Q: What does GGA-PBE give for Fe2Ni (space group I4/mmm) ((001) biaxial strain, ε∥ = +1.6%, ε⊥ = 0)?
A: The average nearest-neighbor distance ⟨dNN⟩ is 2.529 Å, the minimum first-shell distance around Fe is 2.529 Å and the d_max from Fe to its first coordination shell is 2.638 Å.

Task: estimate the GGA-PBE result for fluorite-type germanium dioxide.
Answer: average nearest-neighbor distance ⟨dNN⟩ 2.087 Å, unit-cell edge length a 4.820 Å and minimum pair distance r_min around Ge sites 2.087 Å

Task: estimate the GGA-PBEsol result for MnHg2Ga2 (space group Fmmm) (on the lattice of MnHg2Sn2).
Answer: average nearest-neighbor distance ⟨dNN⟩ 2.613 Å and average distance from the Ga site to its 2 nearest neighbors 2.549 Å

Task: estimate the GGA-PBE result for Sr2HfTiO6 (space group Amm2) (shear strain of +1.5% between the [001] and [100] directions).
Answer: average nearest-neighbor distance ⟨dNN⟩ 2.087 Å, minimum first-shell distance around Hf 2.026 Å and d_max from Hf to its first coordination shell 2.092 Å

Q: What does r2SCAN+D3(BJ) give for Mo3SnS8 (space group P-6m2) ((0001) biaxial strain, ε∥ = +1%, ε⊥ = 0)?
A: The average nearest-neighbor distance ⟨dNN⟩ is 2.456 Å, the minimum first-shell distance around Sn is 2.515 Å and the d_max from Sn to its first coordination shell is 2.515 Å.

Task: estimate the GGA-PBEsol result for KO3Br (space group R3m) (shear strain of +4.5% between the [0001] and [11-20] directions).
Answer: average nearest-neighbor distance ⟨dNN⟩ 1.910 Å, minimum first-shell distance around K 2.820 Å and d_max from K to its first coordination shell 3.105 Å

Task: estimate the PBE+D3(BJ) result for TlLiOS (space group P4/nmm) (lattice parameters set to LaLiOS values).
Answer: average nearest-neighbor distance ⟨dNN⟩ 2.370 Å and average distance from the Tl site to its 4 nearest neighbors 2.290 Å

Task: estimate the GGA-PBE result for AgCuAl2 (space group R3m) ((11-20) biaxial strain, ε∥ = +2%, ε⊥ = 0).
Answer: average nearest-neighbor distance ⟨dNN⟩ 2.695 Å, minimum first-shell distance around Cu 2.576 Å and d_max from Cu to its first coordination shell 2.929 Å